Relaxed structures from a DFT study of H2 adsorbed on Ru(0001) precovered with 1.9 hfac per nm²

They can include metastable forms and reference structures, such as a clean host or a free molecule. Learned potentials proposed many of the starting structures, and made any amorphous part.

A slab (C15F18H5O6Ru100), relaxed in rev-vdW-DF2 with the first 50 atoms held:
144
Lattice="13.5531 0 0 -6.7765 11.7373 0 0 0 25" pbc="T T F"
Ru 0 1.565 6
Ru 2.711 1.565 6
Ru 5.421 1.565 6
Ru 8.132 1.565 6
Ru 10.842 1.565 6
Ru -1.355 3.912 6
Ru 1.355 3.912 6
Ru 4.066 3.912 6
Ru 6.777 3.912 6
Ru 9.487 3.912 6
Ru -2.711 6.26 6
Ru 0 6.26 6
Ru 2.711 6.26 6
Ru 5.421 6.26 6
Ru 8.132 6.26 6
Ru -4.066 8.607 6
Ru -1.355 8.607 6
Ru 1.355 8.607 6
Ru 4.066 8.607 6
Ru 6.776 8.607 6
Ru -5.421 10.955 6
Ru -2.711 10.955 6
Ru 0 10.955 6
Ru 2.711 10.955 6
Ru 5.421 10.955 6
Ru 1.355 0.782 8.138
Ru 4.066 0.782 8.138
Ru 6.777 0.782 8.138
Ru 9.487 0.782 8.138
Ru 12.198 0.782 8.138
Ru 0 3.13 8.138
Ru 2.711 3.13 8.138
Ru 5.421 3.13 8.138
Ru 8.132 3.13 8.138
Ru 10.843 3.13 8.138
Ru -1.355 5.477 8.138
Ru 1.355 5.477 8.138
Ru 4.066 5.477 8.138
Ru 6.777 5.477 8.138
Ru 9.487 5.477 8.138
Ru -2.711 7.825 8.138
Ru 0 7.825 8.138
Ru 2.711 7.825 8.138
Ru 5.421 7.825 8.138
Ru 8.132 7.825 8.138
Ru -4.066 10.172 8.138
Ru -1.355 10.172 8.138
Ru 1.355 10.172 8.138
Ru 4.066 10.172 8.138
Ru 6.777 10.172 8.138
Ru 2.723 1.577 10.248
Ru -2.693 6.243 10.239
Ru 10.849 1.548 10.309
Ru -0.018 1.573 10.254
Ru 5.42 1.569 10.252
Ru 8.132 1.571 10.273
Ru -1.36 3.902 10.281
Ru 1.36 3.912 10.274
Ru 4.067 3.921 10.293
Ru 6.781 3.908 10.275
Ru 9.487 3.9 10.286
Ru -0.004 6.266 10.277
Ru 2.719 6.278 10.292
Ru 5.425 6.252 10.28
Ru 8.13 6.263 10.279
Ru -4.08 8.607 10.257
Ru -1.338 8.616 10.253
Ru 1.348 8.596 10.302
Ru 4.056 8.613 10.276
Ru 6.778 8.601 10.271
Ru -5.429 10.94 10.256
Ru -2.717 10.947 10.264
Ru 5.424 10.95 10.275
Ru 0.02 10.953 10.275
Ru 2.719 10.965 10.297
Ru 1.382 0.792 12.273
Ru 4.055 0.8 12.302
Ru 0.056 3.139 12.332
Ru 10.88 3.142 12.323
Ru 6.83 5.448 12.346
Ru 1.396 5.508 12.323
Ru 4.052 5.49 12.332
Ru 9.529 5.497 12.31
Ru -2.733 7.817 12.284
Ru 2.72 7.846 12.337
Ru 8.155 7.806 12.321
Ru -1.404 10.212 12.329
Ru 1.355 10.162 12.335
Ru 4.024 10.191 12.339
Ru 6.793 10.172 12.34
Ru 6.737 0.763 12.362
Ru 9.459 0.818 12.371
Ru 2.656 3.123 12.376
Ru 5.381 3.124 12.406
Ru -1.351 5.48 12.36
Ru 5.425 7.79 12.377
Ru -3.998 10.155 12.36
Ru 12.22 0.774 12.511
Ru 8.194 3.172 12.461
Ru -0.002 7.832 12.495
O 8.625 1.815 14.097
O 1.291 2.805 14.071
O 7.295 4.322 14.095
H 5.936 7.787 14.067
H 5.058 7.898 14.101
O -2.622 9.857 14.061
C 7.368 1.262 14.335
C 1.103 1.414 14.284
O -1.068 5.727 14.337
C -2.43 8.466 14.277
O 6.635 10.417 14.318
C 6.149 3.582 14.36
C -0.343 1.115 14.502
C 6.206 2.139 14.457
C -0.391 6.872 14.516
C -0.977 8.178 14.495
C 5.906 11.524 14.523
F 1.587 5.599 14.904
F 3.986 10.182 14.939
F 3.373 0.962 14.961
H 5.365 1.692 14.984
H -0.913 1.882 15.042
F 4.787 5.486 14.956
H -0.421 8.962 15.02
F 1.397 10.826 15.014
F -4.692 8.34 15.062
C 7.409 0.163 15.397
C 2.053 0.941 15.385
C 5.263 4.272 15.399
C 0.838 6.65 15.392
C -3.397 8.004 15.366
F 1.661 7.722 15.471
C 4.74 11.226 15.451
F -3.37 6.67 15.559
F 10.695 0.531 15.651
F 4.189 3.538 15.734
F -0.599 11.416 15.673
F -4.966 11.431 15.804
F 1.999 1.758 16.463
F 5.964 4.533 16.522
F 7.94 0.617 16.55
F 0.483 6.312 16.645
F -3.119 8.596 16.553
F 5.182 10.806 16.653

A slab (C15F18H5O6Ru100), relaxed in rev-vdW-DF2 with the first 50 atoms held:
144
Lattice="13.5531 0 0 -6.7765 11.7373 0 0 0 25" pbc="T T F"
Ru 0 1.565 6
Ru 2.711 1.565 6
Ru 5.421 1.565 6
Ru 8.132 1.565 6
Ru 10.842 1.565 6
Ru -1.355 3.912 6
Ru 1.355 3.912 6
Ru 4.066 3.912 6
Ru 6.777 3.912 6
Ru 9.487 3.912 6
Ru -2.711 6.26 6
Ru 0 6.26 6
Ru 2.711 6.26 6
Ru 5.421 6.26 6
Ru 8.132 6.26 6
Ru -4.066 8.607 6
Ru -1.355 8.607 6
Ru 1.355 8.607 6
Ru 4.066 8.607 6
Ru 6.776 8.607 6
Ru -5.421 10.955 6
Ru -2.711 10.955 6
Ru 0 10.955 6
Ru 2.711 10.955 6
Ru 5.421 10.955 6
Ru 1.355 0.782 8.138
Ru 4.066 0.782 8.138
Ru 6.777 0.782 8.138
Ru 9.487 0.782 8.138
Ru 12.198 0.782 8.138
Ru 0 3.13 8.138
Ru 2.711 3.13 8.138
Ru 5.421 3.13 8.138
Ru 8.132 3.13 8.138
Ru 10.843 3.13 8.138
Ru -1.355 5.477 8.138
Ru 1.355 5.477 8.138
Ru 4.066 5.477 8.138
Ru 6.777 5.477 8.138
Ru 9.487 5.477 8.138
Ru -2.711 7.825 8.138
Ru 0 7.825 8.138
Ru 2.711 7.825 8.138
Ru 5.421 7.825 8.138
Ru 8.132 7.825 8.138
Ru -4.066 10.172 8.138
Ru -1.355 10.172 8.138
Ru 1.355 10.172 8.138
Ru 4.066 10.172 8.138
Ru 6.777 10.172 8.138
Ru 2.725 1.576 10.25
Ru -5.429 10.936 10.243
Ru 10.85 1.54 10.309
Ru -0.015 1.56 10.251
Ru 5.418 1.57 10.251
Ru 8.135 1.568 10.27
Ru -1.362 3.913 10.286
Ru 1.37 3.916 10.276
Ru 4.064 3.915 10.3
Ru 6.774 3.905 10.273
Ru 9.48 3.912 10.29
Ru 5.421 6.25 10.278
Ru -2.691 6.266 10.262
Ru -0.002 6.264 10.266
Ru 2.717 6.264 10.288
Ru 8.128 6.257 10.275
Ru -4.065 8.601 10.277
Ru -1.347 8.62 10.255
Ru 1.361 8.597 10.286
Ru 4.062 8.614 10.279
Ru 6.779 8.598 10.278
Ru -2.718 10.949 10.266
Ru 5.426 10.946 10.274
Ru 0.011 10.953 10.259
Ru 2.715 10.967 10.291
Ru 1.395 0.77 12.285
Ru 4.058 0.752 12.311
Ru 0.057 3.108 12.313
Ru 10.878 3.102 12.311
Ru 6.83 5.437 12.332
Ru 1.332 5.494 12.344
Ru 4.03 5.476 12.338
Ru 9.57 5.504 12.326
Ru 2.722 7.841 12.333
Ru 8.15 7.818 12.321
Ru -4.039 10.172 12.318
Ru -1.367 10.211 12.316
Ru 1.346 10.151 12.329
Ru 4.015 10.19 12.337
Ru 6.797 10.167 12.344
Ru 6.733 0.753 12.354
Ru 9.457 0.809 12.372
Ru 2.655 3.116 12.385
Ru 5.379 3.119 12.411
Ru 8.182 3.167 12.445
Ru -1.351 5.409 12.444
Ru 5.431 7.782 12.373
Ru -2.711 7.881 12.388
Ru 0.016 7.896 12.418
Ru 12.219 0.761 12.513
O 8.607 1.836 14.085
O 1.272 2.799 14.065
O 7.298 4.338 14.088
O 0.046 5.629 14.054
O -2.769 5.652 14.089
H 5.92 7.764 14.069
H 5.051 7.922 14.092
C 7.344 1.288 14.319
C 1.089 1.409 14.29
C -2.663 7.018 14.338
O 6.63 10.407 14.324
C 6.148 3.612 14.361
C -0.042 6.983 14.361
C -0.358 1.107 14.501
C 6.187 2.172 14.454
C -1.343 7.631 14.462
C 5.898 11.513 14.527
F 4.735 5.499 14.909
H 5.35 1.727 14.989
H -0.93 1.87 15.044
F 8.579 7.237 14.98
H -1.334 8.58 15.001
F 3.985 10.166 14.955
F 1.484 10.943 15.048
F 3.343 1.026 15.054
F 2.259 7.223 15.062
C 7.385 0.191 15.377
C 2.015 0.961 15.421
C 5.262 4.318 15.39
C -3.683 7.485 15.376
C 0.954 7.327 15.471
C 4.734 11.215 15.458
F -3.591 8.811 15.617
F -0.607 11.346 15.552
F 10.687 0.519 15.656
F 4.218 3.568 15.78
F -4.981 11.435 15.819
F 0.785 8.577 15.941
F 1.886 1.763 16.504
F 5.978 4.651 16.483
F 0.812 6.471 16.506
F -3.515 6.836 16.547
F 7.775 0.677 16.576
F 5.182 10.805 16.662

A slab (C15F18H5O6Ru100), relaxed in rev-vdW-DF2 with the first 50 atoms held:
144
Lattice="13.5531 0 0 -6.7765 11.7373 0 0 0 25" pbc="T T F"
Ru 0 1.565 6
Ru 2.711 1.565 6
Ru 5.421 1.565 6
Ru 8.132 1.565 6
Ru 10.842 1.565 6
Ru -1.355 3.912 6
Ru 1.355 3.912 6
Ru 4.066 3.912 6
Ru 6.777 3.912 6
Ru 9.487 3.912 6
Ru -2.711 6.26 6
Ru 0 6.26 6
Ru 2.711 6.26 6
Ru 5.421 6.26 6
Ru 8.132 6.26 6
Ru -4.066 8.607 6
Ru -1.355 8.607 6
Ru 1.355 8.607 6
Ru 4.066 8.607 6
Ru 6.776 8.607 6
Ru -5.421 10.955 6
Ru -2.711 10.955 6
Ru 0 10.955 6
Ru 2.711 10.955 6
Ru 5.421 10.955 6
Ru 1.355 0.782 8.138
Ru 4.066 0.782 8.138
Ru 6.777 0.782 8.138
Ru 9.487 0.782 8.138
Ru 12.198 0.782 8.138
Ru 0 3.13 8.138
Ru 2.711 3.13 8.138
Ru 5.421 3.13 8.138
Ru 8.132 3.13 8.138
Ru 10.843 3.13 8.138
Ru -1.355 5.477 8.138
Ru 1.355 5.477 8.138
Ru 4.066 5.477 8.138
Ru 6.777 5.477 8.138
Ru 9.487 5.477 8.138
Ru -2.711 7.825 8.138
Ru 0 7.825 8.138
Ru 2.711 7.825 8.138
Ru 5.421 7.825 8.138
Ru 8.132 7.825 8.138
Ru -4.066 10.172 8.138
Ru -1.355 10.172 8.138
Ru 1.355 10.172 8.138
Ru 4.066 10.172 8.138
Ru 6.777 10.172 8.138
Ru 2.725 1.578 10.246
Ru -2.696 6.243 10.236
Ru -4.078 8.609 10.25
Ru 10.852 1.538 10.311
Ru -0.024 1.575 10.252
Ru 5.415 1.571 10.252
Ru 8.135 1.573 10.266
Ru -1.346 3.91 10.281
Ru 1.365 3.913 10.277
Ru 4.07 3.922 10.288
Ru 6.773 3.909 10.275
Ru 9.473 3.91 10.283
Ru 0 6.272 10.28
Ru 2.714 6.276 10.295
Ru 5.424 6.266 10.285
Ru 8.131 6.262 10.289
Ru -1.337 8.62 10.251
Ru 1.349 8.6 10.296
Ru 4.069 8.612 10.286
Ru 6.769 8.597 10.273
Ru -5.428 10.938 10.255
Ru -2.716 10.949 10.265
Ru 0.021 10.953 10.271
Ru 2.718 10.961 10.297
Ru 5.424 10.96 10.284
Ru 1.381 0.788 12.265
Ru 4.055 0.802 12.304
Ru 6.738 0.767 12.35
Ru 0.074 3.138 12.329
Ru -1.327 5.501 12.342
Ru 1.397 5.51 12.328
Ru 4.06 5.51 12.333
Ru 9.517 5.522 12.309
Ru -2.733 7.818 12.282
Ru 2.74 7.845 12.337
Ru 5.426 7.793 12.329
Ru 8.135 7.808 12.321
Ru -1.403 10.214 12.332
Ru 1.356 10.165 12.335
Ru 4.034 10.18 12.344
Ru 6.787 10.161 12.34
Ru 9.445 0.821 12.368
Ru 2.662 3.121 12.375
Ru 5.384 3.132 12.413
Ru 8.168 3.161 12.429
Ru 10.881 3.163 12.358
Ru 6.816 5.485 12.359
Ru -3.997 10.153 12.357
Ru 12.229 0.758 12.526
Ru 0.001 7.836 12.498
O 8.6 1.82 14.096
O 1.292 2.778 14.076
H 10.986 2.817 14.104
H 10.734 3.644 14.08
O 7.311 4.34 14.083
O -2.622 9.852 14.059
C 7.341 1.276 14.331
C 1.123 1.381 14.281
O -1.078 5.72 14.331
C -2.431 8.46 14.275
O 6.631 10.362 14.322
C 6.162 3.616 14.364
C -0.317 1.066 14.513
C 6.194 2.174 14.464
C -0.398 6.863 14.515
C -0.98 8.17 14.498
C 5.92 11.479 14.531
F 3.402 0.951 14.94
F 1.581 5.588 14.891
F 3.978 10.164 14.932
H 5.347 1.742 14.994
F 4.876 5.564 14.982
H -0.423 8.951 15.028
F 1.366 10.84 15.012
H -0.871 1.823 15.08
F -4.694 8.334 15.058
C 7.378 0.178 15.392
C 2.083 0.91 15.37
C 5.286 4.324 15.401
C 0.83 6.633 15.391
C -3.402 7.995 15.36
C 4.742 11.193 15.45
F -3.376 6.658 15.546
F 1.648 7.704 15.486
F 10.707 0.513 15.639
F 4.174 3.624 15.698
F -0.631 11.435 15.67
F -4.921 11.391 15.772
F 7.912 0.633 16.546
F 2.028 1.712 16.458
F 5.978 4.519 16.543
F 0.47 6.276 16.637
F -3.121 8.578 16.551
F 5.166 10.775 16.656

A slab (C15F18H5O6Ru100), relaxed in rev-vdW-DF2 with the first 50 atoms held:
144
Lattice="13.5531 0 0 -6.7765 11.7373 0 0 0 25" pbc="T T F"
Ru 0 1.565 6
Ru 2.711 1.565 6
Ru 5.421 1.565 6
Ru 8.132 1.565 6
Ru 10.842 1.565 6
Ru -1.355 3.912 6
Ru 1.355 3.912 6
Ru 4.066 3.912 6
Ru 6.777 3.912 6
Ru 9.487 3.912 6
Ru -2.711 6.26 6
Ru 0 6.26 6
Ru 2.711 6.26 6
Ru 5.421 6.26 6
Ru 8.132 6.26 6
Ru -4.066 8.607 6
Ru -1.355 8.607 6
Ru 1.355 8.607 6
Ru 4.066 8.607 6
Ru 6.776 8.607 6
Ru -5.421 10.955 6
Ru -2.711 10.955 6
Ru 0 10.955 6
Ru 2.711 10.955 6
Ru 5.421 10.955 6
Ru 1.355 0.782 8.138
Ru 4.066 0.782 8.138
Ru 6.777 0.782 8.138
Ru 9.487 0.782 8.138
Ru 12.198 0.782 8.138
Ru 0 3.13 8.138
Ru 2.711 3.13 8.138
Ru 5.421 3.13 8.138
Ru 8.132 3.13 8.138
Ru 10.843 3.13 8.138
Ru -1.355 5.477 8.138
Ru 1.355 5.477 8.138
Ru 4.066 5.477 8.138
Ru 6.777 5.477 8.138
Ru 9.487 5.477 8.138
Ru -2.711 7.825 8.138
Ru 0 7.825 8.138
Ru 2.711 7.825 8.138
Ru 5.421 7.825 8.138
Ru 8.132 7.825 8.138
Ru -4.066 10.172 8.138
Ru -1.355 10.172 8.138
Ru 1.355 10.172 8.138
Ru 4.066 10.172 8.138
Ru 6.777 10.172 8.138
Ru 2.724 1.577 10.249
Ru -5.428 10.934 10.242
Ru 10.85 1.54 10.31
Ru -0.016 1.559 10.252
Ru 5.417 1.573 10.252
Ru 8.135 1.571 10.269
Ru -1.361 3.914 10.285
Ru 1.371 3.918 10.278
Ru 4.067 3.916 10.295
Ru 6.77 3.906 10.271
Ru 9.479 3.915 10.291
Ru -2.693 6.268 10.263
Ru -0.001 6.266 10.268
Ru 2.711 6.262 10.29
Ru 5.42 6.263 10.28
Ru 8.13 6.253 10.28
Ru -4.063 8.603 10.271
Ru -1.346 8.62 10.255
Ru 1.36 8.599 10.281
Ru 4.074 8.611 10.29
Ru 6.768 8.596 10.28
Ru -2.718 10.951 10.266
Ru 0.012 10.953 10.258
Ru 2.715 10.964 10.293
Ru 5.426 10.952 10.278
Ru 1.394 0.768 12.285
Ru 4.058 0.753 12.312
Ru 0.057 3.107 12.313
Ru 10.879 3.104 12.311
Ru 1.33 5.494 12.345
Ru 4.038 5.498 12.336
Ru 6.82 5.466 12.341
Ru 9.571 5.503 12.326
Ru 2.74 7.836 12.336
Ru 5.428 7.781 12.326
Ru 8.132 7.818 12.323
Ru -4.038 10.173 12.316
Ru -1.367 10.215 12.315
Ru 1.346 10.15 12.329
Ru 4.026 10.178 12.341
Ru 6.79 10.158 12.346
Ru 6.732 0.756 12.352
Ru 9.448 0.817 12.37
Ru 2.657 3.116 12.386
Ru 5.379 3.129 12.419
Ru 8.186 3.165 12.442
Ru -1.35 5.41 12.444
Ru -2.712 7.883 12.386
Ru 0.018 7.898 12.42
Ru 12.218 0.757 12.511
O 8.598 1.842 14.089
O 1.26 2.79 14.067
O 7.317 4.349 14.076
O 0.047 5.631 14.055
O -2.772 5.655 14.085
C 7.33 1.301 14.319
C 1.085 1.399 14.29
C -2.662 7.021 14.337
O 6.623 10.379 14.325
C 6.162 3.639 14.364
C -0.042 6.986 14.363
C -0.36 1.083 14.502
C 6.183 2.2 14.46
C -1.344 7.63 14.471
C 5.897 11.489 14.528
F 8.57 7.27 14.94
F 3.974 10.149 14.92
H -0.937 1.842 15.045
H 5.342 1.768 15.001
F 4.888 5.599 14.968
F 2.264 7.235 15.044
H -1.334 8.58 15.009
F 1.465 10.955 15.049
F 3.341 1.061 15.062
C 7.366 0.203 15.376
C 2.014 0.956 15.419
C 5.298 4.362 15.4
C -3.694 7.491 15.363
C 4.722 11.19 15.444
C 0.963 7.334 15.464
F -0.627 11.36 15.546
F 10.678 0.498 15.639
F -3.585 8.811 15.624
F 4.186 3.671 15.714
F -4.955 11.419 15.794
F 0.792 8.583 15.935
H -0.964 4.052 16.132
H -1.638 3.873 16.418
F 1.858 1.737 16.514
F 6.001 4.57 16.533
F 0.833 6.478 16.5
F -3.56 6.822 16.526
F 7.753 0.688 16.577
F 5.152 10.768 16.648

A slab (C15F18H5O6Ru100), relaxed in rev-vdW-DF2 with the first 50 atoms held:
144
Lattice="13.5531 0 0 -6.7765 11.7373 0 0 0 25" pbc="T T F"
Ru 0 1.565 6
Ru 2.711 1.565 6
Ru 5.421 1.565 6
Ru 8.132 1.565 6
Ru 10.842 1.565 6
Ru -1.355 3.912 6
Ru 1.355 3.912 6
Ru 4.066 3.912 6
Ru 6.777 3.912 6
Ru 9.487 3.912 6
Ru -2.711 6.26 6
Ru 0 6.26 6
Ru 2.711 6.26 6
Ru 5.421 6.26 6
Ru 8.132 6.26 6
Ru -4.066 8.607 6
Ru -1.355 8.607 6
Ru 1.355 8.607 6
Ru 4.066 8.607 6
Ru 6.776 8.607 6
Ru -5.421 10.955 6
Ru -2.711 10.955 6
Ru 0 10.955 6
Ru 2.711 10.955 6
Ru 5.421 10.955 6
Ru 1.355 0.782 8.138
Ru 4.066 0.782 8.138
Ru 6.777 0.782 8.138
Ru 9.487 0.782 8.138
Ru 12.198 0.782 8.138
Ru 0 3.13 8.138
Ru 2.711 3.13 8.138
Ru 5.421 3.13 8.138
Ru 8.132 3.13 8.138
Ru 10.843 3.13 8.138
Ru -1.355 5.477 8.138
Ru 1.355 5.477 8.138
Ru 4.066 5.477 8.138
Ru 6.777 5.477 8.138
Ru 9.487 5.477 8.138
Ru -2.711 7.825 8.138
Ru 0 7.825 8.138
Ru 2.711 7.825 8.138
Ru 5.421 7.825 8.138
Ru 8.132 7.825 8.138
Ru -4.066 10.172 8.138
Ru -1.355 10.172 8.138
Ru 1.355 10.172 8.138
Ru 4.066 10.172 8.138
Ru 6.777 10.172 8.138
Ru 2.723 1.577 10.248
Ru -2.694 6.245 10.239
Ru -4.079 8.608 10.25
Ru 10.85 1.548 10.311
Ru -0.02 1.571 10.255
Ru 5.418 1.572 10.254
Ru 8.131 1.574 10.271
Ru -1.359 3.903 10.28
Ru 1.362 3.914 10.276
Ru 4.068 3.921 10.289
Ru 6.776 3.91 10.273
Ru 9.484 3.905 10.287
Ru -0.003 6.268 10.279
Ru 2.712 6.276 10.294
Ru 5.425 6.266 10.284
Ru 8.133 6.26 10.285
Ru -1.337 8.617 10.252
Ru 1.348 8.6 10.296
Ru 4.067 8.611 10.286
Ru 6.769 8.598 10.273
Ru -5.429 10.939 10.256
Ru -2.716 10.949 10.264
Ru 0.02 10.955 10.275
Ru 2.719 10.962 10.299
Ru 5.424 10.956 10.28
Ru 1.38 0.79 12.274
Ru 4.054 0.801 12.303
Ru 0.056 3.138 12.332
Ru 10.881 3.144 12.323
Ru 1.393 5.509 12.326
Ru 4.061 5.513 12.333
Ru 9.531 5.498 12.312
Ru -2.733 7.82 12.282
Ru 2.738 7.845 12.336
Ru 5.423 7.794 12.329
Ru 8.133 7.81 12.323
Ru -1.405 10.213 12.33
Ru 1.355 10.163 12.337
Ru 4.037 10.177 12.344
Ru 6.785 10.163 12.344
Ru 6.737 0.767 12.361
Ru 9.45 0.826 12.368
Ru 2.656 3.122 12.375
Ru 5.381 3.134 12.412
Ru -1.351 5.483 12.358
Ru 6.82 5.482 12.356
Ru -3.997 10.154 12.356
Ru 12.219 0.775 12.515
Ru 8.195 3.169 12.453
Ru -0.002 7.834 12.497
O 8.617 1.823 14.102
O 1.28 2.799 14.072
O 7.312 4.334 14.08
O -2.627 9.856 14.061
C 7.357 1.277 14.336
C 1.098 1.407 14.286
O -1.07 5.726 14.335
C -2.434 8.465 14.275
O 6.626 10.398 14.32
C 6.161 3.611 14.359
C -0.347 1.1 14.509
C 6.2 2.167 14.458
C -0.395 6.872 14.516
C -0.982 8.177 14.497
C 5.902 11.509 14.526
F 1.588 5.603 14.895
F 3.975 10.168 14.904
F 3.373 0.977 14.957
H 5.356 1.731 14.99
F 4.879 5.557 14.981
F -4.703 8.32 15.04
H -0.427 8.961 15.024
F 1.378 10.84 15.018
H -0.918 1.863 15.053
C 7.391 0.179 15.398
C 2.054 0.94 15.384
C 5.294 4.318 15.402
C 0.835 6.649 15.392
C -3.407 7.995 15.357
C 4.725 11.204 15.439
F 1.652 7.722 15.479
F 10.679 0.509 15.638
F -3.37 6.662 15.55
F 4.184 3.619 15.707
F -0.62 11.435 15.671
F -4.954 11.426 15.796
F 1.997 1.753 16.465
F 5.992 4.518 16.539
F -3.144 8.591 16.544
F 7.92 0.631 16.553
F 0.48 6.299 16.641
F 5.15 10.771 16.64
H -0.395 1.861 18.295
H 12.584 1.385 18.376

A slab (C15F18H5O6Ru100), relaxed in rev-vdW-DF2 with the first 50 atoms held:
144
Lattice="13.5531 0 0 -6.7765 11.7373 0 0 0 25" pbc="T T F"
Ru 0 1.565 6
Ru 2.711 1.565 6
Ru 5.421 1.565 6
Ru 8.132 1.565 6
Ru 10.842 1.565 6
Ru -1.355 3.912 6
Ru 1.355 3.912 6
Ru 4.066 3.912 6
Ru 6.777 3.912 6
Ru 9.487 3.912 6
Ru -2.711 6.26 6
Ru 0 6.26 6
Ru 2.711 6.26 6
Ru 5.421 6.26 6
Ru 8.132 6.26 6
Ru -4.066 8.607 6
Ru -1.355 8.607 6
Ru 1.355 8.607 6
Ru 4.066 8.607 6
Ru 6.776 8.607 6
Ru -5.421 10.955 6
Ru -2.711 10.955 6
Ru 0 10.955 6
Ru 2.711 10.955 6
Ru 5.421 10.955 6
Ru 1.355 0.782 8.138
Ru 4.066 0.782 8.138
Ru 6.777 0.782 8.138
Ru 9.487 0.782 8.138
Ru 12.198 0.782 8.138
Ru 0 3.13 8.138
Ru 2.711 3.13 8.138
Ru 5.421 3.13 8.138
Ru 8.132 3.13 8.138
Ru 10.843 3.13 8.138
Ru -1.355 5.477 8.138
Ru 1.355 5.477 8.138
Ru 4.066 5.477 8.138
Ru 6.777 5.477 8.138
Ru 9.487 5.477 8.138
Ru -2.711 7.825 8.138
Ru 0 7.825 8.138
Ru 2.711 7.825 8.138
Ru 5.421 7.825 8.138
Ru 8.132 7.825 8.138
Ru -4.066 10.172 8.138
Ru -1.355 10.172 8.138
Ru 1.355 10.172 8.138
Ru 4.066 10.172 8.138
Ru 6.777 10.172 8.138
Ru 0.006 10.941 10.239
Ru -0.002 1.562 10.284
Ru 2.724 1.561 10.253
Ru 5.419 1.576 10.264
Ru 8.148 1.575 10.256
Ru 10.83 1.565 10.305
Ru -1.351 3.911 10.291
Ru 1.362 3.894 10.253
Ru 4.062 3.904 10.269
Ru 6.772 3.912 10.271
Ru 9.508 3.919 10.278
Ru 0.002 6.247 10.287
Ru -2.712 6.26 10.291
Ru 2.7 6.264 10.261
Ru 5.414 6.253 10.275
Ru 8.141 6.258 10.281
Ru -4.059 8.607 10.284
Ru -1.364 8.605 10.289
Ru 1.344 8.595 10.273
Ru 4.074 8.611 10.27
Ru 6.786 8.599 10.268
Ru -5.427 10.943 10.258
Ru -2.697 10.96 10.257
Ru 2.704 10.961 10.28
Ru 5.424 10.965 10.283
Ru 1.368 0.798 12.338
Ru 4.085 0.78 12.31
Ru 6.742 0.785 12.297
Ru -0.003 3.146 12.333
Ru 2.713 3.097 12.313
Ru 10.855 3.136 12.335
Ru 8.098 3.188 12.341
Ru 6.786 5.502 12.328
Ru 9.493 5.479 12.33
Ru -2.687 7.812 12.346
Ru 5.348 7.805 12.331
Ru 8.1 7.866 12.347
Ru -1.36 10.18 12.322
Ru 1.334 10.21 12.332
Ru 4.054 10.188 12.325
Ru 12.241 0.769 12.371
Ru 5.482 3.124 12.375
Ru 1.341 5.432 12.405
Ru -1.376 5.453 12.351
Ru 4.053 5.457 12.359
Ru 0.028 7.814 12.359
Ru 2.711 7.871 12.404
Ru 6.731 10.138 12.412
Ru -4.02 10.186 12.41
Ru 9.468 0.794 12.499
O 6.869 2.86 14.06
O 1.329 7.613 14.077
O 4.158 7.569 14.1
O 7.693 8.978 14.124
O 6.394 11.481 14.086
C 0.865 0.29 14.34
C 7.041 1.469 14.286
O 1.502 10.453 14.307
C 4.033 6.219 14.363
C 1.42 6.272 14.392
C -4.725 9.705 14.399
C 8.484 1.151 14.503
C 2.715 5.617 14.486
C -4.749 11.145 14.471
C 2.226 11.559 14.525
F 6.37 5.85 14.857
F -3.366 7.776 14.905
F 4.17 10.24 14.872
H 9.064 1.91 15.044
H 2.699 4.652 14.997
H -3.896 11.599 14.981
F 4.789 1.331 15.122
F -0.217 2.259 15.129
F -0.888 6.064 15.057
C 6.105 1.051 15.418
C 0.779 1.379 15.4
C 5.082 5.729 15.357
C -3.802 8.995 15.384
C 3.407 11.246 15.433
F 1.941 2.078 15.508
C 0.408 5.912 15.478
F 10.984 0.562 15.671
F 4.911 4.438 15.692
F -2.7 9.714 15.669
F -0.598 11.478 15.7
F 0.543 4.644 15.907
F 5.061 6.465 16.484
F 0.558 6.73 16.542
F -4.445 8.73 16.537
F 0.517 0.853 16.621
F 6.383 1.734 16.556
F 2.98 10.773 16.619
H -1.555 2.814 18.335
H -1.909 3.475 18.3
